Task: estimate the RPBE//r2SCAN+rVV10 result for the etch step (*Si)GeBr3 + HF(g) + H2O(g) → *SiH + GeBr3F(g) + H2O(g) (HF breaking the last Ge-Si back bond, with H2O as the proton's relay) on Si(111) surface with each topmost Si atom bonded to one H atom (1.15 nm² cell) (remark: not checked against measurements).
Answer: coadsorption energy E_coads of both reactant molecules (negative = bound) -0.31 eV, reaction energy ΔE_r (free reactants → free products) -0.35 eV, reaction energy from separated reactants to adsorbed products -0.16 eV and combined desorption energy of the two volatile products -0.19 eV

Task: estimate the r2SCAN-D4//PBE0-D3(BJ) result for the gas-phase reaction CoCp(CO)(SMe2) → CoCp(CO) + Me2S (remark: this method missed its lab check; a ground state's spin is unsure).
Answer: bond dissociation enthalpy (BDE) at 298 K 109.5 kJ/mol

Q: What does CCSD(T)//ωB97X-D3(BJ) give for gaseous Co(SiCl3) (name: (trichlorosilyl)cobalt) (remark: not checked against measurements; a ground state's spin is unsure)?
A: The first adiabatic ionization energy (cation relaxes to a rearranged structure) is 7.95 eV, the adiabatic electron affinity (AEA) is 1.59 eV and the vertical detachment energy of the anion is 1.85 eV.

Q: What does HSE06-D3(BJ)//r2SCAN+rVV10 give for the etch step (*C)3Si(OH) + HF(g) + HF(g) → (*C)3SiF + HF(g) + H2O(g) (HF replacing OH, with a second HF as the proton's relay) on 4H-SiC(0001), with one OH on each top Si atom (0.98 nm² cell) (remark: not checked against measurements; on the hexagonally stacked one of this polytype's two terraces)?
A: The coadsorption energy of the two molecules before reaction (negative = bound) is -0.95 eV, the reaction energy ΔE = E(separated products) − E(separated reactants) is -0.11 eV, the reaction energy from the separated reactants to the adsorbed products, before desorption is -1.12 eV and the desorption energy (E_des) of both product molecules is 1.00 eV.

Q: What does RPBE//r2SCAN+rVV10 give for the reaction O-H* + GaMe3 → O-GaMe2* + CH4 (first ligand exchange) on OH-functionalized amorphous SiO2 (4.1 groups/nm²) (1.45 nm² cell) (remark: r2SCAN+rVV10 missed its lab check on barriers; one patch of a glass that a learned potential made)?
A: The activation energy E_a measured from the adsorbed state is 0.54 eV, the relative energy of the TS (separated reactants = 0) is 0.60 eV, the transition-state energy relative to the adsorbed products is 1.74 eV and the overall E_a (max. rise from any state to a later state, incl. desorption) is 0.60 eV.

Q: What does HISS give for the V_Hf defect in baddeleyite-type hafnia (net spin 1 μB at charge +1 and 0 μB at charge 0) (remark: the same atoms are lower as another defect; such values missed their lab check)?
A: The emission FWHM at 0 K for electron capture in charge state +1 is 0.60 eV.

Task: estimate the RPBE result for substitutional Zr on the Al sublattice at the Σ9 (221)/[1-10] STGB in CsCl-type NiAl (one solute atom per 0.74 nm²) (remark: not checked against measurements; the cut leaves faces that lie above the crystal's plain ones).
Answer: free-surface minus interface segregation energy per solute atom (Rice-Wang, negative = embrittling), with the most stable site on either fracture surface 0.00 eV

Task: estimate the rev-vdW-DF2 result for the reaction HCOOH* → HCO* + OH* on Ru(10-15).
Answer: r(C···O) of the scissile bond in the transition structure 1.95 angstrom, ν_imag of the transition state (magnitude, slab frozen) 254 cm^-1, q_ads(TS), net Bader charge -0.64 e and zero-point vibrational energy correction to the forward reaction barrier -0.07 eV